{"formula": "ZrCoCuSi2", "sg": "I-4m2", "xc": "r²SCAN", "magnetic moment [μB per atom]": 0.00}
{"formula": "InMn4Pd5", "sg": "Pmmm, #47", "xc": "r²SCAN", "electrons per atom (filled shells, In 5p)": 2.3, "band centre from the Fermi level (filled shells, In 5p) [eV]": -3.93}
{"formula": "AlMo2V3", "sg": "P4/mmm, #123", "xc": "r²SCAN", "volume [Å³ per atom]": 14.5}
{"formula": "BiGa2In4", "sg": "Cmmm, #65", "xc": "r²SCAN", "interband ε2 (3 eV)": 8.3, "interband ε2 (5 eV)": 2.1}